Calculations on Be2(BO3)(HF2) (space group C2) with HSE06 yield a formation energy of -2.64 eV per atom.
Calculations on manganese metagermanate ilmenite with PBE+U yield a formation energy of -2.03 eV per atom.
Calculations on ZnZrN2 (space group Pna2_1) with r2SCAN yield a formation energy of -1.06 eV per atom.
With PBEsol, we obtain for WO3 (space group I4/mcm) a formation energy of -2.20 eV per atom. Measurements on WO3 (monoclinic, P21/c) find a formation enthalpy of -842.7 kJ/mol (298 K).
Calculations on RhZn (space group Pm-3m) with r2SCAN+rVV10 yield a formation energy of -0.43 eV per atom.
Calculations on RbTl3S4 (space group P4/mcc) with r2SCAN+rVV10 yield a formation energy of -0.56 eV per atom.
With r2SCAN+U, we obtain for KMnF3 (space group Cmcm) a formation energy of -3.00 eV per atom.
With r2SCAN, we obtain for Ca2LuVO6 (space group P2_1/c) a formation energy of -3.21 eV per atom.